With r²SCAN, we obtain for YTa2N4 (space group Cmcm) a mass density of 10.30 g/cm3, an energy above the convex hull of competing phases of -86 meV per atom, a cohesive energy of 7.17 eV/atom and a DOS(EF) of 0.16 per eV per atom. Calculations on CrNa₄O₅ (space group P-1) with r2SCAN+U yield a mass density of 2.34 g/cm3 and an energy above the convex hull of competing phases of 29 meV per atom. Calculations on Re₃Se₄Cl (space group P-1) with HSE yield a theoretical minimum direct energy gap of 1.91 eV. With HSEsol, we obtain for Al₄In₄Cu₈BiTe₁₅ (space group P1) an atomic volume of 28 Å³/atom. Calculations on InTi4N3 (space group P63/mmc) with r²SCAN yield a shear modulus μ of 144 GPa and a Young's modulus of 349 GPa. Calculations on Bi₂CoDy₅ (space group Pnma) with r2SCAN+rVV10 (remark: 4f levels left out) yield a theoretical energy band gap of 0.0 eV. Calculations on Sc₃B₄ (space group Immm) with r2SCAN+rVV10 yield a mass density of 3.55 g/cm3, an energy above the convex hull of competing phases of 68 meV per atom, a cohesive energy of 6.13 eV/atom and a DOS(EF) of 0.40 per eV per atom. Calculations on Bi₄In₄AcSr (space group P-3m1) with r2SCAN+rVV10 yield a formation enthalpy of -0.4 eV/atom. Calculations on Ni₂MgScGe₂ (space group P2₁/m) (no spin) with r²SCAN yield a mass density of 6.07 g/cm3, a cohesive energy of 4.41 eV/atom and a DOS(EF) of 0.495 per eV per atom. Calculations on the (11-1) surface of YLiI₄ (space group P2/c) with r²SCAN yield a surface energy per unit area of 0.1 J m-2. With r2SCAN+U+rVV10, we obtain for the (10-1) surface of MoInO₃ (space group P2₁/m) a surface energy per unit area of 1.1 J m-2. Calculations on the (100) surface of Nd₇Se₈ (space group Fm-3m) with r²SCAN (remark: on the NdSe side of (100), next to Nd) yield a dissociation barrier of adsorbed H₂ (r2SCAN) of 1.13 eV, a r2SCAN H₂(g) dissociative chemisorption barrier of 1.008 eV, a DFT-r2SCAN energy of side-by-side H₂ dissociation products of 0.44 eV and a transition-state energy ETS for dissociative adsorption of H₂ (r²SCAN) of 1.01 eV. With r2SCAN+rVV10, we obtain for BeNi7C32O32 (space group R3) an atomic volume of 16 Å³/atom. Calculations on PtCa₂N₂ (space group I4/mmm) with a search for hops corrected in HSE06 (with a learned potential, which alone relaxed some or all structures) yield a HSE06 diffusion barrier for interstitial copper along the most favourable path of 0.215 eV. Calculations on SnZnAg₂SeS₃ (space group Cm) with HSE yield a theoretical minimum direct energy gap of 1.12 eV and a theoretical Eg (with SOC) of 1.11 eV. Calculations on Sn₂AgSr₃ (space group Pnma) with r²SCAN yield a formation enthalpy of -0.6 eV/atom. With r2SCAN+rVV10, we obtain for VSbO₄ (space group Pbcn) a net spin moment of 0.0 μB/atom. With r²SCAN, we obtain for the (311) surface of AgPd5S8 (space group F-43m) a surface energy per unit area of 0.7 J m-2. Calculations on SnZrO₄ (space group Cmmm) (ion: Cu, by: interstitial, directions: 1) with r2SCAN (on a learned potential's structures, which DFT didn't relax again where its forces were small, with any size correction from that potential's own relaxations) yield a lowest energy barrier for long-range migration of interstitial Cu of 0.227 eV. Calculations on In2Ti2O7 (space group Fd-3m) with r2SCAN+rVV10 yield an atomic volume of 11 Å³/atom. With r²SCAN, we obtain for CsNaTiO3 (space group Cmcm) a theoretical minimum direct energy gap of 4.00 eV. With r2SCANh, we obtain for ZnTlLiS₂ (space group I-4m2) a formation enthalpy of -1.0 eV/atom. With r²SCAN, we obtain for Nb₃BiGd₁₂O₂₈ (space group C2/m) (remark: the magnetic order is undecided) a net spin moment of 0.6 μB/atom. With r²SCAN, we obtain for Pt₄PdCoFe₂ (space group P4mm) (remark: the magnetic order is undecided) a net spin moment of 1.3 μB/atom. With RPBE, we obtain for the (001) surface of Y5SbTe4 (space group I4/mmm) a *CO adsorption energy ΔE from RPBE of -0.58 eV. Calculations on the (100) surface of Ba₇CrO₁₆ (space group Cm) with r²SCAN yield a surface energy per unit area of 0.1 J m-2. With GGA-PBEsol, we obtain for the (110) surface of ZnPtHf (space group Pnma) a surface energy per unit area of 1.8 J m-2. With r²SCAN, we obtain for the (331) surface of IrCr₂ (space group Fd-3m) (no spin) a surface energy per unit area of 3.4 J m-2. Calculations on Be₃Nb₃B (space group Fd-3m) with r²SCAN yield a K0 of 165 GPa. With r²SCAN, we obtain for SnNi₆Cr (space group P4/mmm) a net spin moment of 0.3 μB/atom. Calculations on Mo₇Cr₈FeF₄₈ (space group R-3) with r2SCAN+U yield a net spin moment of 0.0 μB/atom. With r²SCAN, we obtain for TiRh4In3 (space group I4/mmm) a net spin moment of 0.0 μB/atom.